Calculated properties

Compound & System & Method & Remark & Result \\
\hline
freestanding HfO$_{2}$ membrane with (001) faces and 6 cation layers, derived from the monoclinic P21/c polymorph & 2×1 cell, bare, doped with 1 La for Hf and 1 F for O per 53 Å² cell, dopants in the second cation layer & LDA on r²SCAN+rVV10 geometries & the same calculation in r2SCAN+rVV10 missed its lab check; includes a lasting rearrangement of the host & segregation energy E$_{seg}$ relative to the centre of the film (negative if favourable) -0.533 eV per La \\
amorphous In-Ga-Zn-O (In:Ga:Zn = 3:2:1) & O atom (bonded to 3 In and 1 Zn; 2.95 Å from the defect) at an O vacancy holding one H (charge -1; as H on metal; the missing O was bonded to 2 In, 1 Ga and 1 Zn; nearest metals Ga at 1.6 Å, In at 2.1 Å, In at 2.2 Å, Zn at 2.9 Å and Zn at 3.0 Å) & r²SCAN & such values missed their lab check; a learned potential made the glass; it may ionize in a larger cell; metals trap two of the electrons, and in HSE06 such forms are almost never as stable as charge +1 & ¹⁷O quadrupolar coupling constant C_Q 2.62 MHz; η$_{Q}$ 0.72 \\